HSE06 hybrid DFT run on Si vacancy with added 2 H near the interface of nitrided SiO2 on 4H-SiC(11-20), 2.2 Å deep in the 4H-SiC, measured from interface 1 (remark: one site in one model; a metastable level; the passivant doesn't stay bonded at the defect; the defect moves or rebonds away from this site; includes a wider rearrangement of the stack; its rebonding leaves an atom further out short of a bond; its depth differs with its charge; this method missed its lab check) finished: thermodynamic transition level ε(+4/+3) relative to the 4H-SiC valence band maximum = 0.65 eV